anatase TiO2:Sc,Sb (1 Sc and 1 Sb at Ti sites, 16-formula-unit cell), lowest arrangement found, stress-free, space group Pm, the ideal anatase cell's axes a ≤ b by PBEsol (remark: the same calculation in r2SCAN+rVV10 missed its lab check; the cell is polar, so this may be a frozen ferroelectric's response) → frequency of the a-polarised soft phonon 53 cm⁻¹, soft-mode wavenumber along b 235 cm⁻¹, frequency of the soft mode polarized along c 310 cm⁻¹, soft-mode fraction of the ionic dielectric constant along a 0.26, ratio of the soft-mode dielectric strength to the ionic permittivity along b 0.51, soft-mode dielectric strength normalised to the sum over all polar phonons (E ∥ c) 0.30
perovskite SrZrO3:In,Ta (1 In_Zr + 1 Ta_Zr per 8 f.u.), lowest arrangement found, stress-free, space group P-1, pseudocubic axes a ≤ b ≤ c by r2SCAN+rVV10 (remark: this method missed its lab check) → frequency of the a-polarised soft phonon 116 cm⁻¹, soft-mode wavenumber along b 97 cm⁻¹, frequency of the soft mode polarized along c 205 cm⁻¹, soft-mode fraction of the ionic dielectric constant along a 0.10, ratio of the soft-mode dielectric strength to the ionic permittivity along b 0.10, soft-mode dielectric strength normalised to the sum over all polar phonons (E ∥ c) 0.18
anatase TiO2:In,P (1 In and 1 P at Ti sites, 16-formula-unit cell), lowest arrangement found, stress-free, space group Pm, the ideal anatase cell's axes a ≤ b by r2SCAN+rVV10 (remark: this method missed its lab check; the cell is polar, so this may be a frozen ferroelectric's response) → frequency of the a-polarised soft phonon 33 cm⁻¹, soft-mode wavenumber along b 104 cm⁻¹, frequency of the soft mode polarized along c 307 cm⁻¹, soft-mode fraction of the ionic dielectric constant along a 0.13, ratio of the soft-mode dielectric strength to the ionic permittivity along b 0.10, soft-mode dielectric strength normalised to the sum over all polar phonons (E ∥ c) 0.14
La-substituted BaZrO3 perovskite (2 La replacing Ba, 1 Ba vacancy, 8-f.u. cell), lowest arrangement found, stress-free, space group Pm, pseudocubic axes a ≤ b ≤ c by PBEsol (remark: the same calculation in r2SCAN+rVV10 missed its lab check; the cell is polar, so this may be a frozen ferroelectric's response) → frequency of the a-polarised soft phonon 48 cm⁻¹, soft-mode wavenumber along b 121 cm⁻¹, frequency of the soft mode polarized along c 218 cm⁻¹, soft-mode fraction of the ionic dielectric constant along a 0.32, ratio of the soft-mode dielectric strength to the ionic permittivity along b 0.13, soft-mode dielectric strength normalised to the sum over all polar phonons (E ∥ c) 0.19